* beta-molybdenum digermanide, W dopant on a Ge site (W_Ge), substitution level 1/18: SOGGA (remark: doubtful: it includes the strain energy of another functional's geometry) substitutional energy 2.85 eV
* L12 VPd3, Bi dopant on a vanadium site (Bi_V), substitution level 1/8: MS-B86bl (remark: not the ground state; doubtful: it includes the strain energy of another functional's geometry) substitutional energy 0.01 eV
* Ta3B4 (Immm), Ca dopant on a Ta site (Ca_Ta) (7-fold site), substitution level 1/15: r2SCAN+SOC (remark: doubtful: it includes the strain energy of another functional's geometry) substitutional energy 2.77 eV
* chalcopyrite AgAlS2 (I-42d), In substituting for Ag, 1 in 8: DFT-HSE06 substitutional energy 1.29 eV
* ZrPdIn5 (P4/mmm), Pt substituting for Pd, 1 in 4: DFT-r2SCAN substitutional energy -0.14 eV
* tetragonal strontium titanate, Sc dopant on a Ti site (Sc_Ti), substitution level 1/8: DFT-PBEsol substitutional energy 1.77 eV
* AgCu2PS4 (Pmn2_1), Ti dopant on a P site (Ti_P), substitution level 1/4: r2SCAN+D3(BJ) substitutional energy -2.53 eV
* CaAuIn2 (Cmcm), Sr dopant on a Ca site (Sr_Ca), substitution level 1/8: DFT-PBEsol substitutional energy 0.06 eV
* ScTiSnN (P-3m1), O dopant on a N site (O_N) (next to 6 Ti), substitution level 1/8: DFT-PBEsol substitutional energy -0.98 eV
* cubic hafnium pyrovanadate (Pa-3), Zr dopant on a vanadium site (Zr_V), substitution level 1/8: DFT-PBEsol substitutional energy 0.91 eV
* Sm3InN (Pm-3m), P dopant on a N site (P_N), substitution level 1/8: SevenNet-0 (machine-learned potential) substitutional energy 1.82 eV
* fergusonite lutetium niobate, Mn dopant on a Lu site (Mn_Lu), substitution level 1/4: DFT-HSE06 substitutional energy 6.43 eV